Computed values

| Crystal | Space group | Case | Method | Remark | Result |
|---|---|---|---|---|---|
| HgSe₃TeZn₃ | P3m1, trigonal | - | PBEsol | doubtful: the gap is so narrow that the bands may be crossed or inverted | calculated min. direct gap 0.128 eV |
| Br₃Cl₃Rb₂Te | Cm, monoclinic | - | PBEsol | - | average electronic part of the relative permittivity 3.778; directionally averaged long-wavelength refractive index 1.944 |
| Sr4CdHgAs4 | Cm | -0.5% biaxial strain in the (001) plane | r2SCAN | - | E_strained − E_unstrained 0.404 meV atom⁻¹; half-trace of the in-plane stress tensor (compression negative) -0.449 GPa |
| AgBaSTe₂Y | Cmcm, orthorhombic | - | PBEsol | doubtful | low-frequency dielectric constant 17.7 |
| Ge₉Si | Cm, monoclinic | - | GFN1-xTB (tight binding) | - | cell volume per atom 24.1 Å^3/atom |
| AuPd | I4₁/amd, tetragonal | at the lattice parameters of PtPd | PBEsol | - | bulk resistivity × MFP, c direction 10.37 10⁻¹⁶ Ω m² |
| sodium niobate | R3m, rhombohedral | - | PBEsol | - | highest Γ-point phonon frequency of the simulation cell 931.8 cm-1 |
| Nb₇Ta₂ | C2/m, monoclinic | -1% (100) biaxial strain | HSE06 | - | calculated electronic band gap 0.00 eV |
| O₃V | P6₃22, hexagonal | - | PBEsol | - | DOS near EF (about ±0.2 eV) 0.348 states/eV per atom; spin polarization near the Fermi level -96.79 %; maximum spin magnetic moment on a single atom 0.364 μ_B |
| CN₄Ta₃V₂ | P3m1, trigonal | - | PBEsol | - | room-temperature resistivity 26.6 μΩ cm |
| BaBi₂LaPt₂ | P-3m1, trigonal | - | PBEsol | - | cell volume per atom 28.1 Å^3/atom |
| GaNiZn | P4₂/mmc, tetragonal | - | PBEsol | - | ρλ figure of merit for basal-plane transport 9.053 10⁻¹⁶ Ω m²; bulk resistivity × MFP, c direction 12.52 10⁻¹⁶ Ω m²; νH 0.296; polycrystalline longitudinal elastic wave velocity vl 5.166 km s⁻¹; transverse wave speed cT in a polycrystalline solid 2.781 km s⁻¹; ΘD (elastic) 378.3 K |